the gas-phase dissociation HfMeF3⁺ → HfF3⁺ + CH3 was studied in ωB97M-V//ωB97X-D3(BJ) (remark: not checked against measurements), where its dissociation energy at 0 K equals 1.45 eV.

Within r2SCAN on HSE06 geometries, Sb on Ga's site in InGaZnO4 (P2/m) (Ga and Zn ordered in rows, charge +1, spin 1/2, about Cs symmetry, nucleus: Ga with 5 O at 1.85 to 2.24 Å, 3.43 Å from the atom with the most spin, mean of 2 alike) (remark: this charge is never the stable one; the isotropic part lacks core polarization; in a test radical the isotropic part was over 25% off the all-electron value) is found to have an isotropic ⁶⁹Ga hyperfine coupling a of 153 MHz and an axial ⁶⁹Ga hyperfine coupling b (A∥ = a + 2b) of 5.49 MHz.

Within r2SCAN+rVV10, P21/c Hf0.5Zr0.5O2 with 6.25% of the cations replaced by Ce (on a (111) polar-phase template at 0% epitaxial strain, in its own energetically favored orientation, one Hf15Zr15Ce2O64 quasirandom configuration) (remark: the monoclinic phase is strongly distorted) is found to have an effective coordination number of Ce of 6.4, a mean bond length of Ce of 2.263 Å, an effective coordination number of Hf of 6.2, a mean bond length of Hf of 2.114 Å, an effective coordination number of Zr of 6.2 and a mean bond length of Zr of 2.133 Å.

Within PBE0-D3(BJ)//ωB97X-D3(BJ), the gas-phase dissociative electron attachment e⁻ + MgCl(OSiMe3) → Mg(OSiMe3)⁻ + Cl (remark: not checked against measurements) is found to have a thermochemical threshold energy at 0 K of 3.29 eV.

Within r2SCAN+rVV10, the etch step (*O)SiF3 + SF4(g) → *OSF3 + SiF4(g) (SF4 breaking the last Si-O back bond; once the site has reacted with 2 HF) on single-silanol-terminated (101) surface of α-cristobalite SiO2 with a hydroxyl density of 4.9 nm⁻² (1.63 nm² slab model) is found to have a highest occupied level of the slab (before the step, relative to vacuum) of -8.26 eV, a lowest unoccupied level of the slab (before the step, relative to vacuum) of -1.62 eV, a highest occupied level of the slab (after the step, with any gaseous product gone, relative to vacuum) of -8.35 eV and a lowest unoccupied level of the slab (after the step, with any gaseous product gone, relative to vacuum) of -2.96 eV.

Within LAK on r2SCAN geometries, an O atom (bonded to 4 In; 3.79 Å from the defect) at an O vacancy holding one H (charge +1; as H on metal; the missing O was bonded to 4 In; nearest metals In at 2.0 Å, In at 2.4 Å, In at 2.5 Å, In at 2.6 Å and In at 3.2 Å) in amorphous In-Ga oxide (In:Ga = 3:1) (remark: such values missed their lab check; a learned potential made the glass) is found to have a quadrupole coupling C_Q of ¹⁷O of -1.79 MHz.

gamma-ZrH (P42/mmc) (r2SCAN structure) was studied in r2SCAN, where its mean Fermi velocity equals 4.44 ×10⁵ m/s.

Within DD-r2SCAN, the vacancy-fluorine pair (V_{Hf}–F_{O}) in monoclinic hafnium(IV) oxide (P2_1/c) (global-minimum configuration found for each charge state) (remark: not checked against measurements) is found to have a lowest principal value of the elastic dipole (positive if it expands the crystal) (charge -3, Fermi level at the valence band top) of 4.1 eV, a middle principal value of the elastic dipole (positive if it expands the crystal) (charge -3, Fermi level at the valence band top) of 6.6 eV and a highest principal value of the elastic dipole (positive if it expands the crystal) (charge -3, Fermi level at the valence band top) of 18.8 eV.

The reaction H2O(g) → O(surface) + H2(g) on MoS2 nanosheet one layer thick, carrying 0.7 O adatoms per square nanometre (A = 1.40 nm² per surface cell) was studied in RPBE//r2SCAN+rVV10 (remark: not checked against measurements), where its mean reaction energy (from zero up to this coverage) equals 2.10 eV.

P42/nmc HfO2 containing 3.12 cation% Ca, compensating O vacancies on 1.56% and further uncompensated O vacancies on 1.56% of the O sites (no applied stress, one SQS realization with cell contents Hf31CaO62) was studied in HSE06 on r2SCAN+rVV10 geometries (remark: not checked against measurements; the tetragonal cell is distorted, and is tetragonal only on average), where its calculated band gap (counting any defect levels) equals 2.38 eV.

A molybdenum substitutional on nickel (Mo_{Ni}) in cubic nickel monoaluminide (Pm-3m) (rich limits from the elemental reference phases or the onset of spontaneous vacancy formation, neglecting secondary compound phases) was studied in RPBE on r2SCAN geometries (remark: not checked against measurements), where its solution energy (Ni-rich, Mo from bulk Mo) equals 1.78 eV and its solution energy (Al-rich, Mo from bulk Mo) equals 0.74 eV.

The reaction CH3* + H* → CH4(g) (recombinative desorption) at two neighbouring rebonded atoms at a step's foot (Si-CH3 and Ge-H) on otherwise adsorbate-free Si(001)-(2×1) slab containing rebonded SB steps (lateral cell area of 4.73 nm²) was studied in r2SCAN+rVV10 (remark: its electronic state is in doubt; the steps were kept buckled, though a level form with spins is lower in some methods), where its zero-point correction to the activation barrier equals -0.11 eV.

The reaction PHC(CH3)3* → PH* + H* + CH2C(CH3)2(g) (β-hydride elimination; the group's β H atom goes to a surface Si atom that is three or more bonds from its site) at the two atoms of one dimer (Si-PHC(CH3)3 and Si-H) on otherwise clean Si(001)-2×1 (2.36 nm² cell) was studied in HSE06-D3(BJ)//r2SCAN+rVV10 (remark: not checked against measurements; the surface rearranged as it relaxed), where its activation barrier equals 1.99 eV and its reverse barrier (from the adsorbed products) equals 1.54 eV.

Within LAK on r2SCAN geometries, a Ga atom (bonded to 4 O; 3.04 Å from the defect) at an O vacancy holding two H (charge +2; as one H on metal and a hydroxyl; the missing O was bonded to 2 In and 1 Ga; nearest metals Ga at 1.8 Å, In at 2.2 Å, In at 2.4 Å, Ga at 3.4 Å and Zn at 3.5 Å) in a-InGaZnO (In:Ga:Zn = 3:1:2) (remark: such values missed their lab check; a learned potential made the glass) is found to have a quadrupole coupling C_Q of ⁷¹Ga of -17.2 MHz.

The reaction MoF6 → MoF5* + F* at a full inhibitor layer of 3-hexyne (bound by hexyne → C6H9* + ½ H2; 3.4 per nm²) on clean W(110) surface (surface cell area 1.48 nm², p = 10 Pa) was studied in transition-state theory on optB88-vdW//r2SCAN+rVV10 (remark: not checked against measurements; each molecule is taken to wait as the bound ion; from a constrained structure, not a true saddle; its electronic state is in doubt; the adsorbed precursor is ionized, so this holds only at about one per cell; with estimated vibrations), where its Arrhenius activation energy of the reaction from the adsorbed state (400 °C) equals 0.66 eV, its log10 of the rate constant of the reaction from the adsorbed state in s⁻¹ (400 °C) equals 7.1 and its log10 of the forward rate per site in s⁻¹, ignoring the reverse reaction (400 °C) equals 4.0.

Within r2SCAN, the •Si≡Si3 defect near the Si2N2O/Si(001) interface (1.0 Å into the Si from interface 2, total charge +1, reaction: Si-H → bare Si + H in a nearby bond) (remark: one path at one site in one model; the products have a lower arrangement; only H's modes are counted; the same calculation in HSE06 missed its lab check) is found to have a zero-point correction to the forward barrier (with hydrogen) of -0.069 eV, a zero-point correction to the forward barrier (with deuterium) of -0.049 eV, a zero-point correction to the reverse barrier (with hydrogen) of -0.054 eV, a zero-point correction to the reverse barrier (with deuterium) of -0.038 eV, a zero-point correction to the reaction energy (with hydrogen) of -0.015 eV and a zero-point correction to the reaction energy (with deuterium) of -0.011 eV.